Crystal & Space group & System & Theory & Remark & Result \\
\hline
rutile TiO2 & P42/mnm & Fe on Ti's site, charge +1, spin 3/2, about C2v symmetry, nucleus: O with 2 Ti at 1.91 Å and 1 Fe at 2.04 Å, 2.04 Å from the atom with the most spin & PBEsol on HSE06 geometries & this charge is never the stable one; the ground state is unsure & isotropic hyperfine parameter a for ¹⁷O 0.05 MHz; oxygen-17 anisotropic hyperfine constant b, defined by A∥ = a + 2b 0.48 MHz; ¹⁷O quadrupolar coupling constant CQ -3.77 MHz; ∫(ρ↑ − ρ↓) dV over the atom's Voronoi cell -0.008 electrons \\
ZnO (zinc oxide) & - & vacancy on the Zn sublattice, charge 0, spin 1, about Cs symmetry, nucleus: O with 4 Zn at 1.96 to 1.98 Å, 3.02 Å from the atom with the most spin, mean of 2 alike & r2SCAN on HSE06 geometries & in a test radical the isotropic part was over 25% off the all-electron value & isotropic hyperfine parameter a for ¹⁷O -1.89 MHz; oxygen-17 anisotropic hyperfine constant b, defined by A∥ = a + 2b -3.22 MHz \\
rock salt Al0.75Sc0.25N with Zn on 6.25% of the cation sites and compensating vacancies on 2.08% of the N sites & - & stress-free, one quasi-random Al33Sc12Zn3N47 cell & r²SCAN & the same calculation in HSE06 missed its lab check & calculated band gap (counting any defect levels) 1.1 eV \\
surface step AlCl3* + CuI* → AlCl3I* + Cu* on the aluminum-terminated (001) face of θ-CuAl2 & - & - & RPBE//rev-vdW-DF2 & - & activation energy relative to the separately adsorbed reactants 0.97 eV \\
amorphous indium gallium zinc oxide with an atomic ratio of In:Ga:Zn = 2:3:1 & - & O atom (bonded to 3 Ga; 2.95 Å from the defect) at interstitial H (charge -1; as H on metal; nearest metals In at 1.8 Å, In at 2.1 Å, Ga at 2.9 Å, In at 3.0 Å and Ga at 3.4 Å) & r²SCAN & not checked against measurements; a learned potential made the glass; usually not the lowest form at this charge; without the cell's charged background, about 0.2 eV higher per unit of positive charge; with the core hole its sign may differ & initial-state O 1s binding energy relative to the average for oxygen in the defect-free film -0.39 eV; initial-state ΔBE(O 1s) vs. the same atom without the defect -0.11 eV \\
amorphous indium gallium zinc oxide with an atomic ratio of In:Ga:Zn = 1:1:4 & - & O atom (bonded to 1 In and 3 Zn; 2.66 Å from the defect) at an O vacancy (charge 0; the missing O was bonded to 4 Zn; nearest metals Zn at 1.5 Å, Zn at 1.8 Å, Zn at 1.9 Å, Zn at 2.8 Å and Zn at 3.3 Å) & r²SCAN & not checked against measurements; a learned potential made the glass; with the core hole its sign may differ & initial-state O 1s binding energy relative to the average for oxygen in the defect-free film 0.20 eV; initial-state ΔBE(O 1s) vs. the same atom without the defect 0.50 eV \\
Pca2₁ HfO2 with In on 12.5% and Ta on 12.5% of the cation sites & - & stress-free, one quasi-random Hf24In4Ta4O64 cell, uniform polarization reversal with the polar and spacer layers swapping roles & r2SCAN+rVV10 & - & V/N_cation at the transition state 34.87 Å3; calculated band gap (at the transition state) 4.5 eV \\
HNMe2 adsorbed on chlorinated monoclinic HfO2(-111), with 2.3 terminal Cl and 6.9 bridging Cl per nm² & - & coverage 0.76 per nm², intact & r2SCAN+rVV10 & - & distortion energy of the surface on adsorption 0.09 eV; adsorbate strain energy (distortion/interaction analysis) 0.01 eV; adsorbate-surface interaction energy E_int at the adsorbed geometry -0.66 eV; nonlocal correlation contribution to the adsorption energy (dispersion) -0.27 eV \\
amorphous form of InGaZnO4 & - & O atom (bonded to 2 In and 1 Ga; 3.62 Å from the defect) at interstitial H (charge +1; as a hydroxyl; nearest metals Zn at 2.4 Å, Zn at 2.5 Å, Zn at 2.6 Å, In at 2.7 Å and Zn at 2.9 Å) & r²SCAN & such values missed their lab check; a learned potential made the glass; includes a lasting rearrangement of the glass & nuclear quadrupole coupling constant C_Q of ¹⁷O -4.71 MHz; asymmetry ηQ of the quadrupole coupling tensor 0.88 \\
decomposition of adsorbed SiH2OH to adsorbed SiH2 and adsorbed OH on the Mo(110) surface & - & - & harmonic transition-state theory on optB88-vdW//rev-vdW-DF2 & the same calculation in rev-vdW-DF2 missed its lab check on barriers & log10 of the forward rate constant in s⁻¹ at 200 °C 7.8; log10 of the forward rate constant in s⁻¹ at 300 °C 8.6; log10 of the forward rate constant in s⁻¹ at 400 °C 9.1; log10(k_rev/s⁻¹) at 300 °C, per site at unit coverages 5.3 \\
Cu (copper) & No. 225 & free-standing (110) slab, 3.03 nm thick,, 24 atomic layers & RPBE on rescaled r2SCAN geometries & - & DOS at EF 0.301 states/(eV atom) \\
gas-phase ion-pair formation e⁻ + AlCl(NHMe) → AlCl⁻ + NHMe⁺ (rearranged) + e⁻ & - & - & r2SCAN-D4//ωB97X-D3(BJ) & not checked against measurements & reaction threshold energy from thermochemistry at 0 K 8.17 eV \\